Computed values

Q: What does MS1 give for tetragonal HgMn6S7 [I-4m2]?
A: The magnetic moment is 2.14 μB per atom.

Q: What does DFT (PBEsol) give for P3-NaVS2 (remark: not the ground state)?
A: The magnetic moment is 0.50 μB per atom.

Q: What does DFT (PBEsol) give for Ru2Co2Ni5 [C2/m]?
A: The magnetic moment is 0.51 μB per atom.

Task: estimate the DFT (r2SCAN) result for tetragonal Mn3N2 (trimanganese dinitride) [I4/mmm] (-1% isotropic strain within the (001) plane) (remark: not the ground state).
Answer: magnetic moment 1.77 μB per atom

Task: estimate the hybrid DFT (HSE06) result for EuPt4Ag [F-43m] (remark: not the ground state).
Answer: magnetic moment 1.17 μB per atom

Q: What does HSE12s give for orthorhombic MgV2O4 [Cmcm] (opposite spins on successive (010) layers)?
A: The magnetic moment is 0.00 μB per atom.

Task: estimate the DFT (r2SCAN) result for tetragonal MnCo5Ga2 [I4/mmm] (+2% equibiaxial strain in (110), other strain components zero).
Answer: magnetic moment 1.31 μB per atom

Task: estimate the DFT (PBEsol) result for trigonal Cs2RuF6 [P-3m1].
Answer: magnetic moment 0.22 μB per atom

Q: What does hybrid DFT (HSE06) give for monoclinic Co3AuNi4 [Cm]?
A: The magnetic moment is 1.17 μB per atom.

Q: What does hybrid DFT (HSE06) give for orthorhombic Fe2Pt7 [Fmmm]?
A: The magnetic moment is 1.13 μB per atom.

Task: estimate the hybrid DFT (HSE06) result for rhombohedral In2RuAlO6 [R-3] (constrained to the Bi2RuAlO6 lattice).
Answer: magnetic moment 0.10 μB per atom

Task: estimate the DFT (PBEsol) result for tetragonal VSnO4 [I41md] (90° spiral spin structure).
Answer: magnetic moment 0.00 μB per atom